DFT results

Formula  Space group  Case  Theory  Remark  Result  measured
Zr₉O₂N₄(101̄0) surface  P3̄c1  -  r2SCAN  -  surface energy per unit area 2.0 J m-2  -
In₃Ir₂Hf₃(101̄0) surface  P6̄2m  -  RPBE  -  adsorption energy of atomic oxygen at the GGA-RPBE level -2.19 eV; adsorption energy of atomic nitrogen at the GGA-RPBE level -1.21 eV; RPBE adsorption energy of N relative to that of O 0.985 eV  -
Au2TiAl  Fm-3m  (111) surface  r2SCAN+rVV10  -  E_vac − E_F 4.7 eV  -
SrAl2O4  R-3m  -  r2SCAN  -  net magnetization 0.0 Bohr magnetons per atom  -
WSeS  P-3m1  interstitial Li  a hydrogen-like model (on r2SCAN+rVV10's band mass)  a hydrogen-like estimate  depth of the defect donor level from the conduction band edge (HSE06 hybrid functional) 0.07 eV; deepest defect level from the nearest band edge (HSE06) 0.07 eV  -
lanthanum titanium oxynitride  I2₁2₁2₁  -  HSE06  -  average volume per atom 12 Å³ per atom  -
HfTeSe  P3m1  -  rev-vdW-DF2  -  average volume per atom 27 Å³ per atom  -
Zr3Sn2S8  C2/m  -  r2SCAN  -  average volume per atom 25 Å³ per atom  -
AgCu₂Y₆  Immm  -  r2SCAN+rVV10  -  modulus of elasticity in shear 21 GPa; Young's modulus 56 GPa  -
MoWB(100) surface  Fmmm  -  the study of adsorption in HSE06 (starting from r2SCAN's structures)  -  hybrid-DFT (HSE06) adsorption energy for *H -1.09 eV  -
CoAs₂O₆  P3̄1m  -  r2SCAN+rVV10  -  net magnetization 0.0 Bohr magnetons per atom  -
ZnAg₂SiTe₄  I4̄  -  r2SCAN+rVV10  -  ΔE for the lowest-energy site swap of two unlike atoms 0.37 eV  -
SnLa₂SrO₆  R3̄  -  r2SCAN+U, at the ground state's structure  -  estimated E_C − E_5d(Ce³⁺) 0.15 eV  -
Sm16OsZn7Sb32  I-42m  -  r2SCAN+rVV10  4f moments left out; the magnetic order is undecided  net magnetization 0.0 Bohr magnetons per atom  -
Y3GaTe2  C2/m  -  r2SCAN+rVV10  -  net magnetization 0.0 Bohr magnetons per atom  -
IrY₃O₆  R3̄  -  r2SCAN  -  hole polaron level above the VBM 1.37 eV; self-trapped hole (STH) binding energy 0.64 eV  -
Sc6Ga2O  P21/c  -  r2SCAN  -  volumetric mass density 4.12 g/cc; decomposition energy ΔE_d (compound minus competing phases) 56 meV per atom; cohesive energy (E_coh) 4.67 eV per atom; DOS(E_F) 0.65 per eV per atom  -
lanthanum cerate  Fd3̄m  start: r²SCAN  G₀W₀@r2SCAN  -  minimum direct gap from r²SCAN-based G₀W₀ 4.49 eV; difference between the direct and fundamental band gaps (G0W0 from r2SCAN) 0.06 eV  -
L10 NiPt  P4/mmm  -  r2SCAN  -  average volume per atom 13 Å³ per atom  -
MnPt7  Fm-3m  -  r2SCAN+rVV10  -  largest atomic magnetic moment 4.18 μB; μ_0M 0.00 T; magnitude of the spin polarization at the Fermi level 0.00 %; energy gain of the FM state over the most stable alternative spin configuration -51 meV per magnetic atom  -
Cu₃Y₂(010) surface  Cmce  -  r2SCAN  -  r2SCAN-calculated energy of nondissociative adsorption of CH₄ -0.16 eV  -
Zn₃AuCa₄  P4/mmm  -  r2SCAN  -  K_0 41 GPa  -
CoSi₃P₃(010) surface  P2₁  no spin  r2SCAN  may be polar  surface energy per unit area 1.4 J m-2  -
RuY₆O₁₂  R3̄  -  r2SCAN  -  computed band-gap energy 0.1 eV  -
Ca8Zr3RuO16  C2/m  -  HSE06  -  computed band-gap energy 2.6 eV  -
Al₄In₄Cu₈Te₁₅S  P1  temperature: 300  PET-OMAD, anharmonic (SCPH), static frequency at 300 K, on a structure that the potential relaxed and DFT didn't  -  static ω(Γ) of the lowest optical branch at T = 300 K (SCPH, MLIP) 38 cm-1  -
monocalcium aluminate  P2₁/m  -  r2SCAN+rVV10  -  volumetric mass density 3.66 g/cc; decomposition energy ΔE_d (compound minus competing phases) -16 meV per atom; cohesive energy (E_coh) 6.40 eV per atom  CaAl2O4 (orthorhombic): density 2.98 g/cm³ (single crystal)
Pt₃Pd₂(102) surface  I4/mmm  -  r2SCAN  -  surface energy per unit area 1.8 J m-2  -
GaY₃N₂  P6₃/mmc  -  r2SCAN+rVV10  -  ΔE_f -1.5 eV per atom  -
SnZnLi₂Te₄  I4̄2m  -  HSE06+D3  -  net magnetization 0.0 Bohr magnetons per atom  -
Bi₂S  P3̄m1  -  r2SCAN+D4  -  K_0 35 GPa  -
Tl₃Te₂  P3̄m1  -  r2SCAN  -  average volume per atom 37 Å³ per atom  -